{"formula": "reaction AlH2(Me-amd)* → AlH(Me-amd)* + H* on Al/Cu-terminated η2-CuAl(001) (axes b < c < a)", "case": "Me-amd: N,N'-dimethylacetamidinate", "xc": "harmonic transition-state theory on r²SCAN+rVV10//rev-vdW-DF2", "remark": "the same calculation in rev-vdW-DF2 missed its lab check on barriers; the barrier may be too low, as DFT didn't follow the whole path", "lg(k_fwd/s⁻¹) at 200 °C": 7.7, "lg(k_fwd/s⁻¹) at 300 °C": 8.6, "lg(k_fwd/s⁻¹) at 400 °C": 9.3, "log10 of the reverse rate coefficient in s⁻¹ per surface site at 300 °C, for unit coverages of the reacting species": 7.2, "log₁₀ of the surface reaction probability per collision from the gas phase at 300 °C": 0.0}
{"formula": "reaction CH3OH* → CH3* + OH* on Ru(0001) precovered with 1.3 dmpd per nm²", "case": "1.59 nm² cell, dmpd: 2,4-dimethylpentadienyl", "xc": "harmonic transition-state theory on rev-vdW-DF2", "remark": "this method missed its lab check on clean surfaces' barriers; a structure isn't fully relaxed", "lg(k_fwd/s⁻¹) at 200 °C": -1.2, "lg(k_fwd/s⁻¹) at 300 °C": 1.6, "lg(k_fwd/s⁻¹) at 400 °C": 3.6, "log10 of the reverse rate coefficient in s⁻¹ per surface site at 300 °C, for unit coverages of the reacting species": -6.1, "log₁₀ of the reaction probability per gas-surface collision at 300 °C, without blocking by the layer": -9.4}
{"formula": "reaction Al(CH3CH(CH2)CH3)2(iPr-amd)* → Al(CH3CH(CH2)CH3)2* + iPr-amd* on Al-terminated Ni2Al3(10-11)", "case": "iPr-amd: N,N'-diisopropylacetamidinate", "xc": "harmonic transition-state theory on optB88-vdW//rev-vdW-DF2", "remark": "the same calculation in rev-vdW-DF2 missed its lab check on barriers; the barrier may be far too high, as the path may not begin at the reactant's lowest pose", "lg(k_fwd/s⁻¹) at 200 °C": 6.4, "lg(k_fwd/s⁻¹) at 300 °C": 7.8, "lg(k_fwd/s⁻¹) at 400 °C": 8.7, "log10 of the reverse rate coefficient in s⁻¹ per surface site at 300 °C, for unit coverages of the reacting species": -0.1, "log₁₀ of the surface reaction probability per collision from the gas phase at 300 °C": 0.0}
{"formula": "transfer of H from adsorbed Rh(Me-amd)(CO)₂ to the surface, giving Rh(CH₃NC(CH₃)NCH₂)(CO)₂* and H*, on Rh(111) carrying 6.4 CH₃ per nm²", "case": "1.57 nm² cell, Me-amd: N,N'-dimethylacetamidinate", "xc": "harmonic transition-state theory on optB88-vdW//rev-vdW-DF2", "remark": "the same calculation in rev-vdW-DF2 missed its lab check on clean surfaces' barriers; may be too fast, as any rise to the separated fragments isn't counted", "lg(k_fwd/s⁻¹) at 200 °C": 4.5, "lg(k_fwd/s⁻¹) at 300 °C": 6.0, "lg(k_fwd/s⁻¹) at 400 °C": 7.0}